DFT results

Calculations on sinoite (Si2N2O) (under uniaxial strain of +2.4% in the [100] direction) with LDA yield a lowest optical phonon frequency at Γ (imaginary shown as negative) of 184.7 1/cm, a ⟨ε∞⟩ of 3.377 and a long-wavelength index of refraction (isotropic average) of 1.838. As measured, unstrained Si2N2O (sinoite, Cmc21) has a refractive index of 1.74 (at 589 nm, least principal value).
Calculations on SrCaPbTiO6 (I-4) ((001) biaxial strain, ε = -2.25%) with r2SCAN yield an energy difference ΔE with respect to the unstrained lattice of 11.16 meV/atom and a mean biaxial stress (tension positive) of -6.405 GPa.
Calculations on MgIrAs2 (R3m) with PET-OMat-S (machine-learned potential) yield an atomic volume of 23.9 Å^3/atom.
Calculations on Mg17Eu2Ir4 (I-42m) with PBE+U yield a net spin moment of 0.62 μB/atom.
Calculations on Hf2TiN3 (P-3m1) with WC yield an atomic volume of 10.8 Å^3/atom.
Calculations on GaSc5N6 (P-6m2) with PET-MAD-S 1.6 (machine-learned potential) yield a lowest optical phonon frequency at Γ (imaginary shown as negative) of 129.0 1/cm.
Calculations on LaPdGa2 (Cmmm) with PBE yield a formation enthalpy of -0.76 eV/atom.
With PBEsol, we obtain for TaVMoO8 (Cm) an atomic volume of 13.2 Å^3/atom.
Calculations on PtPd2 (I4/mmm) with PBE yield a calculated VBM–CBM gap of 0.00 eV.
Calculations on RuRhGa2 (P4/mmm) with PET-OMat-S (machine-learned potential) yield a bulk modulus B of 189 GPa.
Calculations on an isolated sheet of ordered GeSe0.5Te0.5 (under an in-plane biaxial strain of +0.5%) with rev-vdW-DF2 yield an IP of 4.53 eV.
With PBE, we obtain for LiMnS2 (R-3m) (-2.25% biaxial strain in (10-10), no Poisson relaxation) (remark: not the ground state) a density of states within about 0.2 eV of the Fermi energy of 0.502 states/eV per atom, an average Fermi velocity of 3.300 10⁵ m/s, an electron spin polarization in an energy window around EF of 61.21 %, a highest spin magnetic moment among all atomic sites of 3.587 μB, an energy difference ΔE with respect to the unstrained lattice of 7.878 meV/atom and a mean biaxial stress (tension positive) of -3.085 GPa.